Compound; Case; Functional; Remark; Conduction band minimum below the vacuum level [eV]
P; isolated sheet; DFT-PBE; -; 4.12
GeSb2Te4; isolated sheet; MS2; doubtful; 4.12
Sb2SSeTe; sheet, +4.5% biaxial strain in its plane; DFT-PBE; doubtful; 4.77
ClPW; isolated sheet, biaxial in-plane strain ε = +2%; rSCAN; doubtful; 5.67
Sn2SO; sheet; DFT-PBEsol; doubtful; 3.66
HfS2Se2Ti; isolated sheet, uniaxial strain ε_xx = +1.5%, x ∥ shortest lattice vector; DFT-r2SCAN; -; 5.45
MoTe2; isolated sheet, biaxial in-plane strain ε = -0.5%; DFT-HSE06; -; 3.49
CsF; isolated sheet; DFT-r2SCAN; -; 0.31
Sb2SeTe2; isolated sheet, biaxial in-plane strain ε = +1.5%; HSE06@PBE; doubtful; 4.61
OS2Sb2; isolated sheet, uniaxial strain of +4.8% in the sheet plane, transverse to the shortest primitive vector, no Poisson relaxation; DFT-HSE06; -; 3.17
InTe; isolated sheet, same cell size and shape as InSe; HSEsol; -; 3.53
S2W; isolated sheet, uniaxially strained in-plane by +1%, normal to a shortest lattice vector; HSE06@PBE; -; 3.47
BiInSe3; isolated sheet, biaxial in-plane strain ε = -0.8%; PBE+SOC; doubtful; 5.23
GaS3Sc; isolated sheet; PBE+D3(BJ); -; 5.60
Cl3Sc; isolated sheet; DFT (LDA); -; 4.60
WSe2; sheet, on the lattice of WS2; DFT-HSE06; -; 3.34